compound, symmetry, system, theory, energy relative to the Pc ordering [meV per atom]
NbTaP2, #1, ordered variant in Imm2, PET-MAD-S 1.6+D3(BJ) (machine-learned potential), -1.183
MgZn3O4, Cc, -, r2SCAN meta-GGA, 0.130